compound & space group & system & method & remark & result \\
\hline
δ-Ga & - & crystal structure from r2SCAN & r2SCAN + spin-orbit coupling + Boltzmann transport with a constant relaxation time & the same calculation in r2SCAN missed its lab check on Hall coefficients for a constant mean free path; the mean Hall coefficient's sign depends on the scattering that is assumed & ordinary Hall coefficient R$_0$ at 295 K in a weak field parallel to a (negative for electron-like carriers) 0.379 ×10⁻¹⁰ m³/C; 295 K low-field ordinary Hall coefficient (B along c, electrons negative, holes positive) 1.77 ×10⁻¹⁰ m³/C; ordinary R$_H$ at 295 K (low-field limit, directional average, negative if electron-like) 0.842 ×10⁻¹⁰ m³/C \\
gaseous FeBr2(CO)2 & - & name: dibromodicarbonyliron & ωB97M-V//ωB97X-D3(BJ) & - & Fe 3d weight in the hole orbital created by vertical ionization 89 %; C 2p weight in the hole orbital created by vertical ionization 5 %; hole-orbital RMS radius (vertical ionisation) 1.1 Å \\
SiO$_2$(101) (α-cristobalite, single SiOH: 4.9 nm⁻²) & - & Ru atom (in HRu; bonded to H, and to 3 O of the surface) of the adsorbed product of the step O-Ru(C5H5)* + H2 → O-RuH* + CpH (earlier: RuCp2 binds at O-H and loses Cp as CpH), adsorption density 0.61 nm⁻² & PBEsol ΔSCF on r2SCAN+rVV10 geometries & not checked against measurements; the product may have lower forms; about the mean of a spin-split line; less sure for a transition metal in a compound & core-level Ru 3d5/2 binding-energy shift (relative to Ru bonded to 10 C in gaseous RuCp2) 0.30 eV \\
the gas-phase dissociative electron attachment e⁻ + SeOF → SeO⁻ + F & - & - & PBE0-D3(BJ)//ωB97X-D3(BJ) & not checked against measurements & minimum energy thermochemically required for the reaction at 0 K 1.96 eV \\
amorphous Al2O3 with 7.2 OH per nm² & - & C atom (bonded to 3 H and C) of intact adsorbed Si(nPr)Cl3, coverage 0.90 per nm² & r2SCAN ΔSCF on r2SCAN+rVV10 geometries & its lab check passed, but had no case like this; one small patch, and a learned potential made the glass; the surface is metastable, as it has a lower form; at best metastable, as a reacted form is lower; a bond of the surface opens & carbon 1s ionisation energy referred to the adsorbate-free surface's vacuum level after calibration against a single measured line 289.77 eV \\
Cu_i in amorphous Si$_4$O$_5$N$_2$ & - & electron chemical potential at midgap & HSE06 on r2SCAN geometries & not checked against measurements; a learned potential made the glass & energetically favored charge state 1 e \\
BiAuLi$_2$ & F$\bar{4}$3m & crystal structure from r2SCAN & GGA-PBEsol & the lattice has imaginary phonons at 295 K in one or more functionals & average Fermi velocity 9.32 ×10⁵ m/s \\
amorphous HfO2 with 6.7 OH per nm² & - & reaction O-H* + Hf(MeCp)2Me(OMe) → O-Hf(MeCp)2Me* + MeOH (Hf(MeCp)2Me(OMe) = methoxo(methyl)bis(methylcyclopentadienyl)hafnium) at a full inhibitor layer of bis(dimethylamino)dimethylsilane (bound by SiMe2(NMe2)2 + H* → SiC4H12N* + C2H7N; 1.7 per nm²), 1.19 nm² cell, gas at 10 Pa & transition-state theory on HSE06-D3(BJ)//r2SCAN+rVV10 & not checked against measurements; a surface atom is drawn up, over an unknown barrier; from a constrained structure, not a true saddle; one patch of a glass that a learned potential made; with estimated vibrations & Arrhenius activation energy of the surface reaction starting from the adsorbed state at 250 °C 1.94 eV; log10 of the rate constant from the adsorbed state in s⁻¹ at 250 °C -7.8; log10 γ (γ = reaction probability per collision) at 250 °C -19.6 \\
(2×1)-reconstructed Si(100) with each dimer capped by one OH and one H (OH groups all on the same side of the row) & - & reaction OH* + aniline → NHPh* + H2O, supercell area 1.18 nm², p$_{gas}$ = 10 Pa & transition-state theory on rev-vdW-DF2//r2SCAN+rVV10 & not checked against measurements; with estimated vibrations & −k$_B$ d ln k$_{des}$/d(1/T) of the gaseous product at 250 °C 0.56 eV; base-10 logarithm of the product desorption rate constant in s⁻¹ at 250 °C 11.2 \\
amorphous Ta$_2$O$_5$ surface bearing 4.7 OH groups per nm² & - & reaction O-H* + Mo(NtBu)2(NMe2)2 → O-Mo(NtBu)(NHtBu)(NMe2)2* (Mo(NtBu)2(NMe2)2 = bis(tert-butylimido)bis(dimethylamido)molybdenum), supercell area 1.27 nm², p$_{gas}$ = 10 Pa & transition-state theory on optB88-vdW//r2SCAN+rVV10 & r2SCAN+rVV10 missed its lab check on sticking probabilities; a lower, reacted state exists; crowded by its periodic images; one patch of a glass that a learned potential made; the product can fall back, so it assumes a further step that takes 1 s; the slab has a lower form; with estimated vibrations & common logarithm of the net per-site reaction rate in s⁻¹ at 150 °C, competition from other reactions ignored 0.0; common logarithm of the net per-site reaction rate in s⁻¹ at 250 °C, competition from other reactions ignored -0.1; common logarithm of the net per-site reaction rate in s⁻¹ at 350 °C, competition from other reactions ignored -2.0; common logarithm of the net per-site reaction rate in s⁻¹ at 450 °C, competition from other reactions ignored -4.2 \\
the reaction CH3CNHCH2* → CH3CNCH2* + H* on Ni/Si-terminated NiSi(111) & - & - & harmonic transition-state theory on rev-vdW-DF2 & this method missed its lab check on barriers & log10 k$_{fwd}$ (s⁻¹) at 200 °C 3.0; log10 k$_{fwd}$ (s⁻¹) at 300 °C 4.6; log10 k$_{fwd}$ (s⁻¹) at 400 °C 5.7; lg(k$_{rev}$/s⁻¹) at 300 °C, site-normalised, unit coverages 0.8 \\
gaseous Si(vinyl)2⁻ & - & doublet, anion of: divinylsilicon & ωB97X-D3(BJ) & - & center-to-ligand Si-C separation 1.889 Å; angle C-Si-C 98 ° \\
the gas-phase reaction Ge(OMe)4 + NH3 → Ge(NH2)(OMe)3 + MeOH & - & - & ωB97M(2)//PBE0-D3(BJ) & not checked against measurements; the barrier from the reactants' complex may be much higher & ΔH^‡ at 298 K for one step, referenced to isolated reactants 72.0 kJ/mol \\
pristine Au(111) & - & ordered monolayer of the phosphonic acid C12H27O3P (R-PO(OH)2 → RPO3H* + ½ H2, R = dodecyl), surface density 4.58 molecules per nm², 1 in each cell & BEEF-vdW on rev-vdW-DF2 geometries & not checked against measurements; without the herringbone reconstruction & energy of reaction per attached molecule starting from the unfunctionalised substrate and the gas (negative if downhill) -0.69 eV; work function of the bare surface 5.33 eV \\
the reaction HCOOH* → CHOH* + O* on Mo(111) & - & - & r2SCAN+rVV10//rev-vdW-DF2 & the same calculation in rev-vdW-DF2 missed its lab check & E$_a$ from the adsorbed reactant 0.77 eV; E$_{TS}$ relative to the gas-phase reactant -1.20 eV \\
W(C$_2$H$_5$)F$_5$(ads) → WF$_5$(ads) + C$_2$H$_5$(ads) on W(110) & - & - & harmonic transition-state theory on optB88-vdW//rev-vdW-DF2 & the same calculation in rev-vdW-DF2 missed its lab check on barriers; only an estimate, as no saddle converged; a reactant or product has no intact minimum & lg(k$_{rev}$/s⁻¹) at 300 °C, site-normalised, unit coverages 0.0 \\